Calculated properties

TaRhRu2 in P4/mmm
functional: PBEsol
resistivity ρ at 300 K: 10.9 μΩ-cm

B1 calcium monotelluride
functional: PBEsol
bulk modulus B_0: 41 GPa
measured: bulk modulus = 42 GPa (rock-salt)